the reaction CNH2* → CNH* + H* on Si-terminated TaSi2(10-12) | r²SCAN+rVV10//rev-vdW-DF2 (remark: the same calculation in rev-vdW-DF2 missed its lab check; the surface itself rearranges) | E_a from the adsorbed reactant 1.07 eV
pristine monoclinic HfO2(-111), etch step *Hf + *OH + HBr(g) → *Hf-Br + H2O(g) (HBr turning OH into H2O; once the site has reacted with 1 HBr), cell area 1.31 nm² | transition-state theory on HSE06-D3(BJ)//r²SCAN+rVV10 (remark: not checked against measurements; the products lie above the transition state) | log10 of the rate constant (s⁻¹) from the adsorbed state at 25 °C 10.5 | log10 of the rate constant (s⁻¹) from the adsorbed state at 250 °C 11.3 | log10 of the rate constant (s⁻¹) from the adsorbed state at 600 °C 11.7
amorphous-phase InGaZnO4, In atom (bonded to 5 O; 2.73 Å from the defect) at an O vacancy holding one H (charge -1; as H on metal; the missing O was bonded to 1 In and 3 Zn; nearest metals In at 1.4 Å, Zn at 2.2 Å, Zn at 2.4 Å, Zn at 3.0 Å and In at 3.2 Å) | HSE06 on r²SCAN geometries (remark: such values missed their lab check, which had only other elements; a learned potential made the glass; metals trap two of the electrons, and in HSE06 such forms are almost never as stable as charge +1; includes a lasting rearrangement of the glass) | ¹¹⁵In quadrupolar coupling constant C_Q 286 MHz
interstitial N2 in a-InGaZnO with In:Ga:Zn = 1:1:2, charge 0, as an N2 molecule, with N bonded to no metal, and N bonded to Zn at 2.31 Å | DFT (r2SCAN) (remark: a learned potential made the glass) | interatomic distance in the N–N bond 1.094 angstrom | highest harmonic vibrational frequency of the defect atoms (host fixed) 2388 1/cm | average partial charge of that nitrogen from Bader analysis -0.03 e